Computed values

Formula	Space group	System	Theory	Remark	Result
the reaction CHC* → CH* + C* on Al/Cu-terminated θ-CuAl2(101)	-	-	harmonic transition-state theory on RPBE//rev-vdW-DF2	the saddle has no imaginary mode on a rigid slab; the surface itself rearranges	log10 k_fwd (s⁻¹) at 200 °C 1.2; log10 k_fwd (s⁻¹) at 300 °C 3.3; log10 k_fwd (s⁻¹) at 400 °C 4.8
interfacial Mn replacing Sc in the CSL-matched interface of Al3Sc(111) with a two-layer graphene stack	-	one solute atom per 0.87 nm², matched at 3:16 surface cells, rotated by 30°, graphene strained by 1.8% and 1.8%	rev-vdW-DF2	the same calculation in r2SCAN missed its lab check; an idealized interface, with no sites tried inside the graphene	Rice-Wang ΔW_sep per solute, solute retained on the cleaved Al3Sc surface (< 0 embrittling) 0.00 eV
cubic Y2O3	Ia-3	N on O's site next to a vacancy of O, charge 0, C1 symmetry, local vibrational mode: the only one, mainly a stretch of Y-N	r2SCAN	its lab check passed, but had no case like this; may lie within the host's longitudinal optical band	harmonic vibrational frequency 645 cm⁻¹; ν̃_harm (¹⁴N → ¹⁵N at the defect's N) 631 cm⁻¹
amorphous indium gallium zinc oxide with an atomic ratio of In:Ga:Zn = 2:1:2	-	O atom (of those within 4 Å) whose 1s level changes most at an O vacancy (charge +2)	LAK ΔSCF on r2SCAN geometries	not checked against measurements; a learned potential made the glass; without the cell's charged background, about 0.2 eV higher per unit of positive charge; some sites include a lasting rearrangement of the glass	relative O 1s binding energy (O mean in the defect-free film set to zero), mean across the 3 sites with 3 In + 1 Zn coordination 0.53 eV; site-averaged O 1s CLS in 1 In + 1 Ga + 1 Zn coordination (4 sites, site BE minus mean O BE in the defect-free film) 0.83 eV
the gas-phase reaction MoOCl4 + SiH3OSiOSiH3 → MoO(SiCl(OSiH3)2)Cl3	-	second reactant: a molecular model of a twofold Si, which is a silylene; surface modeled: silica	ωB97X-D3(BJ)	-	Mo–Cl interatomic distance for the bond that reacts in the first reactant 2.27 angstrom; Mo–Cl Mayer bond order in the first reactant (reacting bond) 1.09; net charge on the Mo atom in reactant 1 by Hirshfeld partitioning 0.82 e
perovskite SrZrO3 with 1 Zn substituting for Zr and 1 O vacancy per 8 formula units	-	stress-free P1 cell, most stable ordering found, pseudocubic frame with a ≤ b ≤ c, single-domain state at 0 K, strain held fixed	r2SCAN+rVV10 with PBEsol's Born charges and ε∞	not checked against measurements	ΔD/(ε_0 ΔE) along a between E = ±1 MV/cm 31.5; induced dipole moment per unit volume along a at 1 MV/cm (stiffer bias polarity) 2.69 μC/cm2; dielectric energy density under 1 MV/cm applied in the less polarizable sense along a 1.33 J/cm³; polarization change ΔP along a under 1 MV/cm applied in the dielectrically softer sense 2.71 μC/cm2; energy storage density (ESD) at 1 MV/cm in the softer of the ±a directions 1.36 J/cm³
elementary step Ru(acac)2(CO)2* → Ru(acac)2(CO)* + CO* on Ru(10-15) with 5.9 O nm⁻² preadsorbed	-	1.69 nm² cell, acac: acetylacetonate	rev-vdW-DF2	the layer rearranges into a higher form than its reference, and a lower one may exist; the search may have missed a lower arrangement of the layer	Ru-C bond length in the transition state (breaking bond) 3.05 angstrom; magnitude of the imaginary vibrational wavenumber at the saddle point, slab kept rigid 43 cm⁻¹; Bader charge on the adsorbate in the transition state (net) -0.53 e; zero-point energy contribution to the forward activation barrier -0.01 eV
wurtzite AlN	-	C–Y complex (C_N–Y_Al), minimum-energy configuration at every charge state	r2SCAN	not checked against measurements	lowest eigenvalue of the elastic dipole tensor in charge state 0 (positive for lattice expansion) 13.4 eV; intermediate eigenvalue of the elastic dipole tensor in charge state 0 (positive for lattice expansion) 24.6 eV; elastic dipole tensor, max. principal value (q = 0, > 0 for expansion) 24.6 eV